DFT results

HSE06 gives RuNi3Al4 (space group P4/mmm, no. 123) a C33 of 274.9 GPa, a C44 of 127.9 GPa, a Poisson's ratio from the Hill-averaged bulk and shear moduli of 0.269, a longitudinal wave speed cL in a polycrystal of 6.974 km s⁻¹, a speed of sound (shear waves, polycrystal) of 3.919 km s⁻¹ and a Debye characteristic temperature from elastic data of 565.3 K. PBEsol predicts that Mo3W3Sn2 (space group R-3, no. 148) has a C33 of 371.7 GPa, a C44 of 134.4 GPa, a Poisson's ratio from the Hill-averaged bulk and shear moduli of 0.298, a longitudinal wave speed cL in a polycrystal of 5.414 km s⁻¹, a speed of sound (shear waves, polycrystal) of 2.902 km s⁻¹ and a Debye characteristic temperature from elastic data of 380.1 K. r2SCAN predicts that BaS (space group P6_3/mmc, no. 194) has a C33 of 101.7 GPa, a C44 of 24.35 GPa, a Poisson's ratio from the Hill-averaged bulk and shear moduli of 0.276, a longitudinal wave speed cL in a polycrystal of 4.127 km s⁻¹, a speed of sound (shear waves, polycrystal) of 2.295 km s⁻¹ and a Debye characteristic temperature from elastic data of 238.3 K. PBEsol predicts that PdCo2PtGe2 (space group P3m1, no. 156) has a C33 of 174.8 GPa, a C44 of 45.76 GPa, a Poisson's ratio from the Hill-averaged bulk and shear moduli of 0.394, a longitudinal wave speed cL in a polycrystal of 4.522 km s⁻¹, a speed of sound (shear waves, polycrystal) of 1.894 km s⁻¹ and a Debye characteristic temperature from elastic data of 269.2 K. HSE06 gives Zr3ReAl3Si2 (space group P-62m) a C33 of 261.8 GPa, a C44 of 109.7 GPa, a Poisson's ratio from the Hill-averaged bulk and shear moduli of 0.219, a longitudinal wave speed cL in a polycrystal of 6.236 km s⁻¹, a speed of sound (shear waves, polycrystal) of 3.739 km s⁻¹ and a Debye characteristic temperature from elastic data of 477.1 K. HSE06 predicts that Nb3CrAl2C2 (space group P3m1) has a C33 of 306.9 GPa, a C44 of 158.6 GPa, a Poisson's ratio from the Hill-averaged bulk and shear moduli of 0.235, a longitudinal wave speed cL in a polycrystal of 7.510 km s⁻¹, a speed of sound (shear waves, polycrystal) of 4.422 km s⁻¹ and a Debye characteristic temperature from elastic data of 613.1 K. HSE06 gives Sc4NiAu2Ga (space group R-3m, no. 166) a C33 of 184.7 GPa, a C44 of 40.35 GPa, a Poisson's ratio from the Hill-averaged bulk and shear moduli of 0.323, a longitudinal wave speed cL in a polycrystal of 4.521 km s⁻¹, a speed of sound (shear waves, polycrystal) of 2.312 km s⁻¹ and a Debye characteristic temperature from elastic data of 291.6 K. r2SCAN gives VNb3C2N2 (space group P3m1, no. 156) a C33 of 784.1 GPa, a C44 of 114.0 GPa, a Poisson's ratio from the Hill-averaged bulk and shear moduli of 0.269, a longitudinal wave speed cL in a polycrystal of 8.348 km s⁻¹, a speed of sound (shear waves, polycrystal) of 4.692 km s⁻¹ and a Debye characteristic temperature from elastic data of 706.5 K. r2SCAN gives MgSnF6 (space group R-3, no. 148) a C33 of 93.13 GPa, a C44 of 49.57 GPa, a longitudinal wave speed cL in a polycrystal of 4.061 km s⁻¹, a speed of sound (shear waves, polycrystal) of 2.801 km s⁻¹ and a Debye characteristic temperature from elastic data of 384.2 K. r2SCAN gives NbIr2Al5 (space group I4/mmm) a C33 of 258.8 GPa, a C44 of 108.6 GPa, a Poisson's ratio from the Hill-averaged bulk and shear moduli of 0.233, a longitudinal wave speed cL in a polycrystal of 6.077 km s⁻¹, a speed of sound (shear waves, polycrystal) of 3.587 km s⁻¹ and a Debye characteristic temperature from elastic data of 481.0 K. HSE06 predicts that CsMgP (space group P4/nmm) has a C33 of 14.82 GPa, a C44 of 12.51 GPa, a Poisson's ratio from the Hill-averaged bulk and shear moduli of 0.159, a longitudinal wave speed cL in a polycrystal of 3.361 km s⁻¹, a speed of sound (shear waves, polycrystal) of 2.139 km s⁻¹ and a Debye characteristic temperature from elastic data of 226.5 K. r2SCAN predicts that MgGeAs2 (space group P-4m2, no. 115) has a C33 of 103.7 GPa, a C44 of 32.49 GPa, a Poisson's ratio from the Hill-averaged bulk and shear moduli of 0.304, a longitudinal wave speed cL in a polycrystal of 4.795 km s⁻¹, a speed of sound (shear waves, polycrystal) of 2.546 km s⁻¹ and a Debye characteristic temperature from elastic data of 291.3 K.